Calculated properties

Formula & Space group & System & Functional & Remark & Result & experiment \\
\hline
Ce2O3 & P-3m1 & (0001) surface, 11.9 Å film & revPBE & - & net magnetic moment μ 0.40 μB/atom & - \\
ordered W$_{0.75}$Mo$_{0.25}$N & Pmn2$_{1}$ & - & r2SCAN meta-GGA & - & density of states N(E) averaged over approximately E$_{F}$ ± 0.4 eV 0.510 states/eV per atom & - \\
(001)-oriented tricobalt boride surface & Pnma & 4.3 Å thin film & DFT (PBEsol) & - & E$_{surf}$ 3.03 J m⁻² & - \\
(001)-oriented monoclinic zinc tungstate surface & - & 9.8 Å thin film & DFT (PBEsol) & - & E$_{surf}$ 1.08 J m⁻² & - \\
KTaO3 & Pm-3m & N substituting for O, 8.33% N & r2SCAN meta-GGA & - & lattice constant a 4.006 angstrom; average bond length at the dopant site (2 nearest neighbors) 2.031 angstrom; change in cell volume per atom 1.201 % & - \\
(11$\bar{2}$0)-oriented NiAs-type chromium antimonide surface & P6$_{3}$/mmc & 8.0 Å thin film & r2SCAN meta-GGA & - & net magnetic moment μ 1.56 μB/atom & - \\
Lu1 Os2 & P6$_{3}$/mmc & - & r2SCAN meta-GGA & - & density of states N(E) averaged over approximately E$_{F}$ ± 0.4 eV 0.853 states/eV per atom & - \\
Be6Te5Se & Cm & - & GFN1-xTB (tight binding) & - & G$_{Hill}$ 59.53 GPa; VRH-averaged elastic modulus E 145.2 GPa; maximum zone-centre phonon frequency ω$_{max}$ of the modelled cell 690.8 1/cm; E$_{mix}$ (ref. BeSe and BeTe, both F$\bar{4}$3m) 19.75 meV atom⁻¹; ν$_{VRH}$ 0.220; aggregate compressional wave velocity V$_{P}$ 5.671 km/s & - \\
beta-tin Si & I41/amd & - & DFT (PBEsol) & - & lattice constant a 4.800 angstrom; lattice constant c 2.603 angstrom & - \\
Nb1 O4 V1 & F222 & - & SCAN & - & net magnetic moment μ 0.33 μB/atom & - \\
Ag2 Al5 & R$\bar{3}$m & Cd at the Al position ($\mathrm{Cd_{Al}}$) (site 1 of 3), 20% Cd-doped & DFT (PBEsol) & - & lattice constant a 2.908 angstrom; lattice constant c 48.66 angstrom; average bond length at the dopant site (12 nearest neighbors) 2.951 angstrom; change in cell volume per atom 4.377 % & - \\
MoO3 & - & sheet & HSEsol & - & calculated maximum gap around the Fermi energy 3.186 eV; calculated energy gap between occupied and unoccupied states 3.186 eV & - \\
NiSb2 & Pnnm & neutral Sb interstitial, 24-atom cell, Ni-rich & MS2 & doubtful: it includes the strain energy of another functional's geometry & formation enthalpy 1.90 eV & - \\
Al1 As1 B1 Sb1 & Pmm2 & neutral As-site vacancy ($\mathrm{V_{As}}$), relative to the pure elements, supercell of 32 atoms & DFT (PBE) & doubtful: it includes the strain energy of another functional's geometry & formation enthalpy 0.39 eV & - \\
Ir1 La1 Si3 & I4mm & neutral Si-site vacancy ($\mathrm{V_{Si}}$) (5-fold site), supercell of 45 atoms & DFT (PBEsol) & - & density of states N(E) averaged over approximately E$_{F}$ ± 0.4 eV 0.322 states/eV per atom & - \\
C1 Si3 & P$\bar{4}$m2 & P at the Si position ($\mathrm{P_{Si}}$) (next to 4 Si), 3.33% P doping, +1.2% biaxial strain in the (001) plane & DFT (PBEsol) & - & density of states N(E) averaged over approximately E$_{F}$ ± 0.4 eV 0.105 states/eV per atom & - \\
Al1 As1 Ga1 N1 & P3m1 & neutral N-site vacancy ($\mathrm{V_{N}}$), relative to the pure elements, supercell of 36 atoms & r2SCAN meta-GGA & - & formation enthalpy 1.81 eV & - \\
(111)-oriented L12 MnPt$_{3}$ surface & Pm$\bar{3}$m & 20.1 Å thin film & DFT (PBEsol) & - & density of states N(E) averaged over approximately E$_{F}$ ± 0.2 eV 0.869 states/eV per atom; spin polarisation near the Fermi level 14.93 %; maximum atom-resolved spin moment 3.914 Bohr magnetons & - \\
Cd4 Hf1 O8 Sn1 & P2/m & - & DFT (PBE) & - & E$_{mix}$ (ref. Cd$_{2}$SnO$_{4}$ and Cd$_{2}$HfO$_{4}$, both Pbam) 0.405 meV atom⁻¹ & - \\
ordered In$_{0.5}$Ga$_{0.5}$S$_{0.25}$Se$_{0.75}$ & Cm & atomically thin sheet, number of layers: 1 & PBE+D3 & - & heat of formation -0.54 eV/atom & - \\
ordered MoS$_{0.5}$SeTe$_{0.5}$ & P2$_{1}$/m & atomically thin sheet, number of layers: 1 & PBE+D3(BJ) & - & energy of cleavage 0.49 J m⁻² & - \\
HfPtSi2 & Pmn21 & - & DFT (PBE) & - & heat of formation -0.62 eV/atom & - \\
(010)-oriented Mg1 Si1 surface & P$\bar{1}$ & 17.3 Å thin film & BLYP & - & workfunction 2.87 eV & - \\
alpha-tin & - & - & DFT (PBEsol) & - & lattice constant a 6.537 angstrom & a = 6.46 Å (gray tin, diamond, 298 K) \\
(11$\bar{2}$0)-oriented ordered AlP$_{0.75}$As$_{0.25}$ surface & R3m & 5.9 Å thin film & DFT-LDA & - & CBM depth below vacuum 5.32 eV & - \\
β-Si3N4 & P63/m & (0001) surface, 5.8 Å film & DFT (PBEsol) & - & CBM depth below vacuum 3.92 eV & Si3N4 (amorphous): electron affinity = 2.1 eV \\
(11$\bar{2}$0)-oriented ordered In$_{0.5}$Ga$_{0.5}$P$_{0.5}$As$_{0.5}$ surface & R3m & 6.2 Å thin film & HSE06@PBE & - & CBM depth below vacuum 4.39 eV & - \\
Nb1 P1 Si1 & P4/nmm & - & DFT-LDA & - & density of states N(E) averaged over approximately E$_{F}$ ± 0.4 eV 0.226 states/eV per atom & - \\
Sr2BrCl2I & P-6m2 & - & PET-OMAD-S (machine-learned potential) & - & maximum zone-centre phonon frequency ω$_{max}$ of the modelled cell 183.7 1/cm & - \\
I2 In1 Tl1 & - & atomically thin sheet & r2SCAN meta-GGA & doubtful & CBM depth below vacuum 2.53 eV & - \\
wurtzite cadmium selenide & P6$_{3}$mc & neutral Cd-site vacancy ($\mathrm{V_{Cd}}$), supercell of 36 atoms & r2SCAN meta-GGA & - & mean outward relaxation of the nearest neighbours around the defect -0.142 angstrom; maximum change in position of a host atom 0.211 angstrom & - \\
tantalum pentoxide & Cmmm & - & HSE06@PBE & - & calculated VBM–CBM gap 3.94 eV & Ta2O5 (phase not stated): band gap = 3.9 eV \\